metal-ferroelectric-metal stack of (111)-oriented Pca2_1 Hf0.5Zr0.5O2 and Rh(111) electrodes at zero bias, 6 cation planes thick, ordered alloy, fcc Rh strained to fit the film, abrupt single-domain model, polarization counted from cubic fluorite, polarized from bottom to top, with one O vacancy just above cation plane 1 from the bottom (by its place in the cubic fluorite), on a site that is threefold in the bulk, one per 45 Å², neutral cell
functional: PBEsol on r2SCAN+rVV10 geometries
remark: not checked against measurements; the vacancy moved to another sort of site, and these values are for that one
VFE (uncorrected, relative to O2 at 0 K): 2.84 eV